K2BaCdBiSb in I212121 was studied in DFT (r2SCAN), where its cell volume per atom equals 40.5 Å³ per atom.